Computed values

Crystal; Method; Remark; Adsorption energy from the free atom (negative if bound) [eV]
isolated Ru adatom on Cu(100) whose top layer contains Au at a fraction of 1/4; RPBE; "the same calculation in r2SCAN+rVV10 missed its lab check on metal adatoms; the adatom is metastable, as it's lower once it enters or rearranges the surface; the added element's arrangement is assumed"; -2.995